Computed values

Within r²SCAN on HSE06 geometries, the point defect O_i in low quartz (SiO2) (charge +1, spin 1/2, about C1 symmetry, nucleus: O with 1 O at 1.31 Å and 1 Si at 1.77 Å, part of the defect, 1.31 Å from the atom with the most spin) is found to have a quadrupole coupling eQVzz/h of ¹⁷O of -13.6 MHz and a net spin on the atom (in its Voronoi cell) of 0.452 electrons.
Within scalar-relativistic r²SCAN, an isolated system of one neutral palladium atom and one neutral lutetium atom (lowest electronic state found, relative to the separated-atom limit) (remark: not checked against measurements) is found to have an interaction energy (0.35 Å apart) of 10821.5 eV, an interaction energy (0.4 Å apart) of 7387.8 eV, an interaction energy (0.45 Å apart) of 5134.6 eV, an interaction energy (0.5 Å apart) of 3597.5 eV, an interaction energy (0.6 Å apart) of 1902.2 eV and an interaction energy (0.7 Å apart) of 1076.3 eV.
the gas-phase reaction Nb(OH)5 → Nb(OH)4 + OH was studied in a collision-limit estimate on PBE0-D3(BJ) (remark: not checked against measurements), where its log10 of an upper bound on the high-pressure rate constant in s⁻¹ (200 °C) equals -25.5, its log10 of an upper bound on the high-pressure rate constant in s⁻¹ (300 °C) equals -17.8 and its log10 of an upper bound on the high-pressure rate constant in s⁻¹ (400 °C) equals -12.5.
Within RPBE on r²SCAN+rVV10 geometries, a shorted capacitor of polar (Pca21) Hf0.5Zr0.5O2 (111) between Ru(0001) electrodes (6 cation planes thick, ordered alloy, hcp Ru strained to fit the film, abrupt single-domain model, polarization counted from cubic fluorite, with 1/2 O removed and 1/2 N added for each outermost cation at its top interface, polarized away from the top interface) (remark: not checked against measurements) is found to have an out-of-plane electric field in the film (negative if it opposes the polarization) of 2.3 MV/cm.